Calculated properties

Formula; System; Method; Remark; Binding energy per atom relative to isolated adatoms (positive = bound) [eV]; Adatom detachment energy (one atom, final state an isolated adatom) [eV]; Energy per metal atom referenced to the bulk phase of the metal [eV]; Eb = (E_slab + n E_atom − E_cluster/slab)/n [eV]
Pd_2 cluster on a 1T-HfS₂ monolayer; lowest total energy among the structures sampled, no cluster-surface reaction; rev-vdW-DF2; "the same calculation in r2SCAN+rVV10 missed its lab check; rests on an intact structure that is metastable against reacting with the surface"; -0.29; -0.58; 0.91; 3.11